Q: What does PBE0-D3(BJ) give for the gas-phase reaction YCl2(NMe2) → YCl2 + NMe2?
A: The reactant Y-N distance to the leaving group is 2.090 Å, the total Mayer-Wiberg bond order to the leaving ligand is 1.02, the relaxed force constant of the bond that breaks is 270 N/m, the sum of Bader atomic charges over the leaving ligand in the reactant is -0.61 e and the electronic dissociation energy to unrelaxed fragments is 369 kJ/mol.